First-principles data

| Compound | Case | Theory | Unpaired electrons (charge 0) | Unpaired electrons (charge -1) |
|---|---|---|---|---|
| skutterudite IrAs<sub>3</sub> | S-for-As substitution (S<sub>As</sub>) | r2SCAN with HSE06 band edges | 1 | 0.00 |